Calculated properties

At the r2SCAN+rVV10 level, Ni2Te3Se (C2/m) (remark: metallic, and in good metals electrons carry most of the heat) shows a B/G ratio of 2.18, a longitudinal wave speed c_L of 3.45 km/s, a v_t of 1.84 km/s, a Debye sound velocity v_D of 2.06 km/s, a Θ_D of 220 K and a lower limit of lattice thermal conductivity of 0.51 W/m-K.